According to r²SCAN, a H interstitial defect (H_{i}) in InPt4Nd (F-43m) (remark: 4f moments left out) has a binding energy (BE) of one additional H atom of -0.38 eV, a relaxation volume Ω_rel of an interstitial hydrogen atom of 4.7 Å^3 and a net cell magnetic moment change ΔM for one added H atom of 0.00 μ_B.
According to r²SCAN, interstitial H in Ti2Nb2C3 (C2/m) has a binding energy (BE) of one additional H atom of 0.67 eV, a relaxation volume Ω_rel of an interstitial hydrogen atom of -0.1 Å^3 and a net cell magnetic moment change ΔM for one added H atom of 0.00 μ_B.
At the r²SCAN level, interstitial H in W2Re2AlSi7 (Imm2) shows a binding energy (BE) of one additional H atom of -1.91 eV, a relaxation volume Ω_rel of an interstitial hydrogen atom of 3.6 Å^3 and a net cell magnetic moment change ΔM for one added H atom of 0.00 μ_B.
According to r²SCAN, a H interstitial defect (H_{i}) in BeSiP2 (Cmmm) has a binding energy (BE) of one additional H atom of -1.57 eV, a relaxation volume Ω_rel of an interstitial hydrogen atom of 4.4 Å^3 and a net cell magnetic moment change ΔM for one added H atom of 0.00 μ_B.